Crystal & System & Theory & Sr–N interatomic distance (3 closest N neighbours) [Å] & Stretching force constant between strontium and each of its 3 nearest nitrogen atoms [eV/Å²] & Separation between strontium and its 4th closest neighboring nitrogen atom [Å] & Bond-stretching force constant k between Sr and its 4th closest N atom [eV/Å²] \\
\hline
wurtzite aluminum nitride & Sr$_{\mathrm{Al}}$, q = -1 & HSE06 & 2.26 & 10.0 & 2.34 & 7.6 \\